Computed values

When gaseous W(CO)(PH3)⁻ (doublet, anion of: carbonyl(phosphine)tungsten) is calculated with ωB97M-V//ωB97X-D3(BJ) (remark: spin-contaminated), the electronic energy of the quartet relative to the doublet is 0.21 eV.